## a free-standing (001) film of 8 cation layers cut from tetragonal (P42/nmc) Hf0.5Zr0.5O2, indexed on a 3.6 × 3.6 × 5.2 Å cell, Hf and Zr in alternate planes, bare
r²SCAN+rVV10 results
remark: not checked against measurements
mean bond length of O bound to 2 cations (at the surface): 2.02 Å
mean Bader charge of O bound to 2 cations (at the surface): -1.27 e
mean bond length of O bound to 4 cations (at the surface): 2.25 Å
mean Bader charge of O bound to 4 cations (at the surface): -1.33 e